AgCd2GaTe4 (I-42m, tetragonal)
functional: r²SCAN+rVV10
DOS effective mass m_d* of the conduction band: 0.092 mₑ
electron effective density of states (Nc) at 300 K: 6.9e+17 cm⁻³
energy separation to the next conduction band: 1.43 eV
hole effective mass: 0.56 mₑ
hole density-of-states effective mass: 0.71 mₑ
300 K effective density of valence-band states N_V: 1.5e+19 cm⁻³